{"formula": "hydroxylated α-Al2O3(0001) surface (15.3 bridging OH nm⁻²)", "case": "reaction O-H* + GaMe3 → O-GaMe2* + CH4 (first ligand exchange), 1.37 nm² cell", "xc": "RPBE//r²SCAN+rVV10", "remark": "not checked against measurements", "pre-reaction adsorption energy, negative when bound [eV]": 0.11, "reaction energy after desorption of the gaseous product, relative to the separated reactants [eV]": -0.32, "overall reaction energy at the best site found, separated reactants to separated products [eV]": -0.63, "energy of reaction from isolated reactants to adsorbed products, before any product desorbs [eV]": -0.22, "desorption energy of the volatile product [eV]": -0.10}